Computed values

When rhombohedral GeSi₆C (space group R3m, #160) (at 15 GPa) is calculated with MS1, the average DOS within approximately ±0.2 eV of the Fermi level is 0.024 states/eV per atom.
When cubic La₂AuGe (space group Fm3̄m, #225) (on the lattice of La2ZnGe) is calculated with mBEEF, the average DOS within approximately ±0.2 eV of the Fermi level is 1.229 states/eV per atom and the average Fermi velocity is 2.532 10⁵ m/s.
When WPt2Cu (space group P4/mmm) is calculated with r2SCAN+SOC, the average DOS within approximately ±0.2 eV of the Fermi level is 0.428 states/eV per atom and the average Fermi velocity is 5.519 10⁵ m/s.
We ran r2SCAN+D3(BJ) on rhombohedral tantalum disulphide (TaS₂) (space group R3̄m, #166) (+2.25% shear strain between [11-20] and [1-100]) and found that its average DOS within approximately ±0.2 eV of the Fermi level is 0.500 states/eV per atom, its average Fermi velocity is 5.376 10⁵ m/s, its strain energy per atom is 1.931 meV/atom and its shear stress τ is 1.409 GPa.
We ran r2SCAN on hexagonal Nb₄AlC₂P (space group P6̄m2, #187) and found that its average DOS within approximately ±0.2 eV of the Fermi level is 0.369 states/eV per atom.
When orthorhombic Sc₂Pd₂AgAu (space group Amm2, #38) is calculated with HSE12s, the average DOS within approximately ±0.2 eV of the Fermi level is 0.485 states/eV per atom.
When tetragonal YTiPO (space group P4/nmm, #129) is calculated with PBEsol, the average DOS within approximately ±0.2 eV of the Fermi level is 0.438 states/eV per atom, the G_VRH is 47.14 GPa, the polycrystalline Young's modulus (Hill) is 122.0 GPa, the single-crystal elastic constant C11 is 170.2 GPa, the single-crystal elastic constant C12 is 88.34 GPa and the single-crystal elastic constant C13 is 60.16 GPa.
When cubic BaAu₃Si (space group Pm3̄m, #221) is calculated with AM05, the average DOS within approximately ±0.2 eV of the Fermi level is 0.339 states/eV per atom and the relative energy vs. the I4mm polymorph is 73.33 meV/atom.